Computed values

crystal & system & theory & closest H-Al separation at the solute atom [angstrom] & closest H-Sc separation at the solute atom [angstrom] & QTAIM charge of the H solute [e] & volume of the Voronoi polyhedron around the H solute [Å³] \\
\hline
interstitial H at the Σ3 (112)[1-10] symmetric tilt grain boundary in L12 Al3Sc & preferred segregation site, areal solute density 1/1.64 nm⁻² & DFT (r2SCAN) & 1.85 & 1.94 & -0.89 & 11.1 \\